Calculated properties

When SrPbO<sub>3</sub> (space group No. 148) is calculated with DFT-LDA, the mean electron mass is 0.34 electron masses. When ordered MgSn<sub>0.5</sub>Si<sub>0.5</sub>P<sub>2</sub> (space group No. 82) is calculated with AK13, the mean electron mass is 0.66 electron masses. When In<sub>5</sub>GaAsP<sub>3</sub>Sb<sub>2</sub> (space group No. 1) is calculated with HISS, the mean electron mass is 0.07 electron masses. When MgCaZn<sub>3</sub>O<sub>5</sub> (space group No. 44) is calculated with r2SCAN meta-GGA, the mean electron mass is 0.30 electron masses.